Computed values

cubic Mg4ZnCd3Ga4 (#215) was studied in DFT-PBEsol, where its softest optical mode frequency at q = 0 (negative if unstable) equals 53.58 cm^-1. Within DFT-HSE06, YIrAl2 (Cmcm) is found to have a softest optical mode frequency at q = 0 (negative if unstable) of 100.5 cm^-1. ZnO (F-43m) (+2.4% uniaxial strain along [001], other dimensions held) was studied in PBEsol0, where its softest optical mode frequency at q = 0 (negative if unstable) equals 384.1 cm^-1. Within DFT-PBEsol, Ga7P2Sb5 (R3m) (remark: metallic, and in good metals electrons carry most of the heat; the lattice part leaves out scattering by electrons, so may be too high) is found to have a softest optical mode frequency at q = 0 (negative if unstable) of 28.51 cm^-1, an average lattice thermal conductivity at 300 K of 13.99 W/mK, a lattice thermal conductivity perpendicular to the c axis at 300 K of 15.23 W/mK, a κ_L along the c axis at 300 K of 11.51 W/mK and a lattice thermal conductivity (κ_xx + κ_yy + κ_zz)/3 at 300 K with one isotope per element of 14.24 W/mK. Within DFT-HSE06, orthorhombic K2Li4PSb (#25) is found to have a softest optical mode frequency at q = 0 (negative if unstable) of 60.44 cm^-1. cubic Cu3AsS4 (#215) ((001) plane strained biaxially by +2.4%) was studied in DFT-r2SCAN (remark: doubtful), where its softest optical mode frequency at q = 0 (negative if unstable) equals 78.81 cm^-1. Within PET-OMat-S (machine-learned potential), hexagonal SrNiCuSi (#186) is found to have a softest optical mode frequency at q = 0 (negative if unstable) of 42.85 cm^-1. Within DFT-PBEsol, hexagonal ZrNiSb (#186) is found to have a softest optical mode frequency at q = 0 (negative if unstable) of 115.2 cm^-1, a ρ_ph(300 K) in the ab plane of 113.5 μΩ cm, a phonon resistivity ρ_ph parallel to c at T = 300 K of 18.75 μΩ cm, a λ_e-ph of 0.255 and a mean free path l_e of conduction electrons at 300 K of 6.380 nm. cubic MgZn3Se4 (#215) was studied in MACE-MPA-0+D3(BJ) (machine-learned potential), where its softest optical mode frequency at q = 0 (negative if unstable) equals 57.07 cm^-1. tetragonal Rh4Ni (#87) (P = 10 GPa) was studied in DFT-r2SCAN, where its softest optical mode frequency at q = 0 (negative if unstable) equals 166.8 cm^-1. Within DFT (LDA), orthorhombic GaAl2P2N (#44) is found to have a softest optical mode frequency at q = 0 (negative if unstable) of 108.4 cm^-1. cubic TiPtCuIn (#216) (in the TiNiCuIn lattice) was studied in DFT-PBEsol, where its softest optical mode frequency at q = 0 (negative if unstable) equals 130.9 cm^-1. tetragonal NiCu2In (#123) was studied in DFT-PBEsol, where its softest optical mode frequency at q = 0 (negative if unstable) equals 122.4 cm^-1, its ρ_ph(300 K) in the ab plane equals 6.958 μΩ cm, its phonon resistivity ρ_ph parallel to c at T = 300 K equals 9.435 μΩ cm, its λ_e-ph equals 0.248 and its mean free path l_e of conduction electrons at 300 K equals 11.27 nm. Within r²SCAN+D3(BJ), Al2S3 (C2/m) is found to have a softest optical mode frequency at q = 0 (negative if unstable) of 72.67 cm^-1. tetragonal B2NP (#115) (P = 4 GPa) was studied in optB86b-vdW, where its softest optical mode frequency at q = 0 (negative if unstable) equals 409.1 cm^-1. Hf2AlC MAX phase was studied in DFT-HSE06, where its softest optical mode frequency at q = 0 (negative if unstable) equals 54.31 cm^-1. Within r²SCAN+D3(BJ), cubic ScAlF6 (#225) (in the YAlF6 lattice) is found to have a softest optical mode frequency at q = 0 (negative if unstable) of 114.5 cm^-1, a mean electronic dielectric constant ε_∞ of 1.980, a direction-averaged n(0) of 1.407 and a double refraction (n_e − n_o) of 0.000. Within rVV10, triclinic Sn2S3Se (#2) ((100) in-plane biaxial strain of +1.6%, no out-of-plane cell relaxation) is found to have a softest optical mode frequency at q = 0 (negative if unstable) of 60.10 cm^-1. monoclinic Li4TeSeS4 (#12) was studied in SevenNet-l3i5 (machine-learned potential) (remark: doubtful: it relaxed to a cell whose proportions differ from the given one's by over 8%), where its softest optical mode frequency at q = 0 (negative if unstable) equals -140.3 cm^-1. rhombohedral FrKI2 (#166) was studied in DFT-PBEsol, where its softest optical mode frequency at q = 0 (negative if unstable) equals 45.86 cm^-1. Within BEEF-vdW, cubic BaFeO3 (#221) ((001) plane strained biaxially by -1.5%) is found to have a softest optical mode frequency at q = 0 (negative if unstable) of -85.34 cm^-1. orthorhombic Cd2HgZnTe4 (#25) was studied in PET-OMAD-S (machine-learned potential), where its softest optical mode frequency at q = 0 (negative if unstable) equals 22.98 cm^-1. orthorhombic Au2AgSn3In2 (#21) (in the Au2Ni3AgIn2 lattice) was studied in DFT-r2SCAN, where its softest optical mode frequency at q = 0 (negative if unstable) equals 59.85 cm^-1. trigonal KSrTlCl6 (#149) was studied in MACE-MPA-0 (machine-learned potential), where its softest optical mode frequency at q = 0 (negative if unstable) equals 40.67 cm^-1.